Calculated properties

Fe5B2Si (space group Fmmm), Pb substituting for Fe (4-fold site), 1 in 20 by DFT (PBEsol) => substitution energy 6.39 eV
AgInSe2 (space group R-3m) by optB88-vdW => density of states within about 0.4 eV of the Fermi level 0.361 states/eV per atom
monoclinic Zn3Cd3S2Se4 (space group No. 6), neutral Zn vacancy (site 2 of 3), 24-atom cell, chemical potentials of the pure elements by HSE06 hybrid DFT (remark: doubtful: it includes the strain energy of another functional's geometry) => defect formation energy 4.56 eV
orthorhombic ZnCd5Se5Te (space group No. 25), substitutional In on the Cd site (site 5 of 5), 1/10 substitution by BEEF-vdW (remark: doubtful) => net spin moment of the cell 0.168 μB, largest spin moment on one atom 0.037 μB
ZrMnRh2 (space group Fm-3m), neutral Rh-on-Zr antisite, 32-atom cell by r2SCAN meta-GGA => mean outward shift of the defect site's first shell of neighbours -0.010 Å, largest shift of a host atom 0.074 Å
spinel GeCu2O4 (space group No. 141), substitutional Si on the Ge site, 1/4 substitution by r2SCAN meta-GGA => substitution energy -3.33 eV
tetragonal LaBa3O4 (space group No. 139) by DFT (PBEsol) => density of states within about 0.2 eV of the Fermi level 0.231 states/eV per atom, shear modulus (Hill average) 40.70 GPa, Young's modulus (Hill average) 105.9 GPa, elastic constant C11 155.0 GPa, elastic constant C12 58.24 GPa, elastic constant C13 56.46 GPa
rhombohedral Ga7PAs6 (space group No. 160), neutral Ga antisite on the As site (site 6 of 6), 42-atom cell, chemical potentials of the pure elements by r2SCAN+rVV10+SOC (remark: doubtful: it includes the strain energy of another functional's geometry) => defect formation energy 2.31 eV
trigonal Tl2PdF6 (space group No. 164) by SevenNet-l3i5 (machine-learned potential) => volume 17.2 Å³/atom
orthorhombic Rh2MgSi (space group No. 63), neutral Si vacancy, 24-atom cell, chemical potentials of the pure elements by TM (remark: doubtful: it includes the strain energy of another functional's geometry) => defect formation energy 3.81 eV
(1 0 1) tetragonal GaCu2Ti3 surface (space group No. 123), 10.8 Å thick by r2SCAN meta-GGA => work function 3.98 eV
rhombohedral Cd3MgTe3Se (space group No. 160) by DFT (PBEsol) => mean electron mass 0.09 m_e